According to RPBE ΔSCF on r²SCAN+rVV10 geometries, a Si atom (bonded to 4 Cl) of intact adsorbed SiCl4 on clean Rh(111) surface (adsorbed at a surface density of 1.01 × 10¹⁴ per cm²) (remark: not checked against measurements; at best metastable, as a reacted form is lower) has a core-level Si 2p3/2 binding-energy shift (relative to Si bonded to 4 Cl in gaseous SiCl4, after adding the adsorbate-free surface's work function) of -1.76 eV. According to PBEsol ΔSCF on r²SCAN+rVV10 geometries, a Si atom (bonded to 2 Cl, and to O of the surface) of intact adsorbed SiCl2 on amorphous SiO2 with 4.1 OH groups/nm² (adsorbed at a surface density of 0.69 × 10¹⁴ per cm²) (remark: not checked against measurements; one small patch, and a learned potential made the glass; the surface is metastable, as it has a lower form; at best metastable, as a reacted form is lower) has a core-level Si 2p3/2 binding-energy shift (relative to Si bonded to 2 Cl in gaseous SiCl2) of -1.40 eV. According to r²SCAN ΔSCF on r²SCAN+rVV10 geometries, a Si atom (in H8NSi3; bonded to 3 H and N; Si-N 1.70 Å) of reacted trisilylamine (split into H8NSi3 (on Si) and H (on Si)) on bare (100)-oriented silicon surface with asymmetric dimers in a primitive (2×2) pattern (adsorbed at a surface density of 0.85 × 10¹⁴ per cm²) (remark: not checked against measurements; other products may be lower) has a core-level Si 2p3/2 binding-energy shift (relative to Si bonded to 3 H and N in gaseous SiH3(NSi2H6)) of -0.55 eV, an initial-state part of the Si 2p3/2 shift (relative to Si bonded to 3 H and N in gaseous SiH3(NSi2H6)) of 1.71 eV and a final-state (screening) part of the Si 2p3/2 shift (relative to Si bonded to 3 H and N in gaseous SiH3(NSi2H6)) of -2.26 eV. At the PBEsol ΔSCF on r²SCAN+rVV10 geometries level, a Si atom (in Cl2Si; bonded to 2 Cl, and to 2 N of the surface) of the adsorbed product of the step N-H* + N-SiCl3* → (N)2SiCl2* + HCl (earlier: SiCl4 binds at N-H and loses Cl as HCl) on (0001) face of beta-Si3N4 bearing 6.0 NH2 and 6.0 NH species per square nanometre (adsorbed at a surface density of 0.67 × 10¹⁴ per cm²) (remark: not checked against measurements; the product may have lower forms) shows a core-level Si 2p3/2 binding-energy shift (relative to Si bonded to 4 Cl in gaseous SiCl4) of -3.76 eV. According to HSE06 ΔSCF on r²SCAN+rVV10 geometries, a Si atom (in Cl5Si2; bonded to 3 Cl and Si) of reacted Si2Cl6 (split into Cl5Si2 (on O and Zn) and Cl (on Ga)) on InGaZnO4 (amorphous, bare surface) (adsorbed at a surface density of 0.86 × 10¹⁴ per cm²) (remark: not checked against measurements; one small patch, and a learned potential made the glass; other products may be lower) has a core-level Si 2p3/2 binding-energy shift (relative to Si bonded to 3 Cl and Si in gaseous Si2Cl6) of -0.24 eV. According to r²SCAN ΔSCF on r²SCAN+rVV10 geometries, a Si atom (in Cl5Si2; bonded to 3 Cl and Si, and to O of the surface) of reacted Si2Cl6 (split into Cl5Si2 (on Hf and O) and Cl (on Hf)) on hydroxylated monoclinic HfO2(-111) surface (2.3 terminal OH/nm², 2.3 bridging OH/nm²) (adsorbed at a surface density of 0.76 × 10¹⁴ per cm²) (remark: not checked against measurements; other products may be lower) has a core-level Si 2p3/2 binding-energy shift (relative to Si bonded to 3 Cl and Si in gaseous Si2Cl6) of -1.63 eV, an initial-state part of the Si 2p3/2 shift (relative to Si bonded to 3 Cl and Si in gaseous Si2Cl6) of -0.43 eV and a final-state (screening) part of the Si 2p3/2 shift (relative to Si bonded to 3 Cl and Si in gaseous Si2Cl6) of -1.20 eV. According to PBEsol ΔSCF on r²SCAN+rVV10 geometries, a Si atom (bonded to 2 H, and to O and Ir of the surface) of intact adsorbed SiH2 on Ir(111), with a quarter layer of O in fcc hollows (2×2) (coverage 0.98 per nm²) (remark: not checked against measurements; at best metastable, as a reacted form is lower; a bond of the surface opens) has a core-level Si 2p3/2 binding-energy shift (relative to Si bonded to 2 H in gaseous SiH2, after adding the adsorbate-free surface's work function) of -3.16 eV. At the r²SCAN ΔSCF on r²SCAN+rVV10 geometries level, a Si atom (bonded to O and 3 C) of intact adsorbed SiMe3(OMe) on bare α-Al2O3(0001) (coverage 0.73 per nm²) (remark: not checked against measurements; at best metastable, as a reacted form is lower) shows a core-level Si 2p3/2 binding-energy shift (relative to Si bonded to O and 3 C in gaseous SiMe3(OMe)) of 0.47 eV, an initial-state part of the Si 2p3/2 shift (relative to Si bonded to O and 3 C in gaseous SiMe3(OMe)) of 1.27 eV and a final-state (screening) part of the Si 2p3/2 shift (relative to Si bonded to O and 3 C in gaseous SiMe3(OMe)) of -0.80 eV. According to HSE06 ΔSCF on r²SCAN+rVV10 geometries, a Si atom (in SiH3; bonded to 3 H, and to Ge of the surface; one of 2 alike) of reacted Si2H6 (split into 2 × SiH3 (on Ge)) on bare (100)-oriented germanium surface with asymmetric dimers in a primitive (2×2) pattern (adsorbed at a surface density of 0.78 × 10¹⁴ per cm²) (remark: not checked against measurements; other products may be lower) has a core-level Si 2p3/2 binding-energy shift (relative to Si bonded to 3 H and Si in gaseous Si2H6) of -1.88 eV. At the r²SCAN ΔSCF on r²SCAN+rVV10 geometries level, a Si atom (in H6NSi3; bonded to 2 H and N, and to O of the surface; one of 2 alike) of reacted trisilylamine (split into H6NSi3 (on Mo and O) and 3 × H (on Mo)) on O-covered Mo(110) (0.50 ML, threefold sites, 2×1) (adsorbed at a surface density of 0.89 × 10¹⁴ per cm²) (remark: not checked against measurements; other products may be lower) shows a core-level Si 2p3/2 binding-energy shift (relative to Si bonded to 3 H and N in gaseous SiH3(NSi2H6), after adding the adsorbate-free surface's work function) of -0.43 eV, an initial-state part of the Si 2p3/2 shift (relative to Si bonded to 3 H and N in gaseous SiH3(NSi2H6), after adding the adsorbate-free surface's work function) of 1.54 eV and a final-state (screening) part of the Si 2p3/2 shift (relative to Si bonded to 3 H and N in gaseous SiH3(NSi2H6), after adding the adsorbate-free surface's work function) of -1.97 eV. According to RPBE ΔSCF on r²SCAN+rVV10 geometries, a Si atom (bonded to H and 3 C) of intact adsorbed SiHMe3 on bare (010) surface of NiSi (space group Pnma, b < a and b < c) (adsorbed at a surface density of 0.89 × 10¹⁴ per cm²) (remark: not checked against measurements; the thin slab distorts; the surface is metastable, as it has a lower form) has a core-level Si 2p3/2 binding-energy shift (relative to Si bonded to H and 3 C in gaseous SiHMe3, after adding the adsorbate-free surface's work function) of -0.94 eV. According to PBEsol ΔSCF on r²SCAN+rVV10 geometries, a Si atom (in SiH3; bonded to 3 H, and to 2 Ta of the surface; one of 2 alike) of reacted Si2H6 (split into 2 × SiH3 (on Ta)) on structurally distorted (100)-oriented cubic TaN with a bare surface (adsorbed at a surface density of 0.65 × 10¹⁴ per cm²) (remark: not checked against measurements; the thin slab distorts; the surface is metastable, as it has a lower form; the slab is probably too thin, so it may be 0.4 eV off; other products may be lower) has a core-level Si 2p3/2 binding-energy shift (relative to Si bonded to 3 H and Si in gaseous Si2H6, after adding the adsorbate-free surface's work function) of -2.98 eV. At the PBEsol ΔSCF on r²SCAN+rVV10 geometries level, a Si atom (bonded to 2 Cl, and to 3 Ru of the surface) of intact adsorbed SiCl2 on clean Ru(0001) surface (adsorbed at a surface density of 0.99 × 10¹⁴ per cm²) (remark: not checked against measurements; at best metastable, as a reacted form is lower) shows a core-level Si 2p3/2 binding-energy shift (relative to Si bonded to 2 Cl in gaseous SiCl2, after adding the adsorbate-free surface's work function) of -3.89 eV. At the r²SCAN ΔSCF on r²SCAN+rVV10 geometries level, a Si atom (in C4H12NSi; bonded to 2 H and N, and to O of the surface) of the adsorbed product of the step O-H* + SiH2(NEt2)2 → O-SiH2(NEt2)* + HNEt2 on hydroxylated monoclinic ZrO2 (-111) facet with 4.5 μ-OH groups per nm² (adsorbed at a surface density of 0.75 × 10¹⁴ per cm²) (remark: not checked against measurements; the product may have lower forms) shows a core-level Si 2p3/2 binding-energy shift (relative to Si bonded to 2 H and 2 N in gaseous SiH2(NEt2)2) of -0.01 eV, an initial-state part of the Si 2p3/2 shift (relative to Si bonded to 2 H and 2 N in gaseous SiH2(NEt2)2) of 1.04 eV and a final-state (screening) part of the Si 2p3/2 shift (relative to Si bonded to 2 H and 2 N in gaseous SiH2(NEt2)2) of -1.05 eV. At the RPBE ΔSCF on r²SCAN+rVV10 geometries level, a Si atom (in Cl5Si2; bonded to 3 Cl and Si) of reacted Si2Cl6 (split into Cl5Si2 (on Cu) and Cl (on Cu)) on bare Cu(111) (coverage 1.14 per nm²) (remark: not checked against measurements; other products may be lower) shows a core-level Si 2p3/2 binding-energy shift (relative to Si bonded to 3 Cl and Si in gaseous Si2Cl6, after adding the adsorbate-free surface's work function) of -2.37 eV. According to RPBE ΔSCF on r²SCAN+rVV10 geometries, a Si atom (in SiH; bonded to H, and to 4 W of the surface) of reacted SiH2I2 (split into SiH2 (on W) and 2 × I (on W)) on clean W(110) surface (adsorbed at a surface density of 0.88 × 10¹⁴ per cm²) (remark: not checked against measurements; other products may be lower) has a core-level Si 2p3/2 binding-energy shift (relative to Si bonded to 2 H and 2 I in gaseous SiH2I2, after adding the adsorbate-free surface's work function) of -3.68 eV.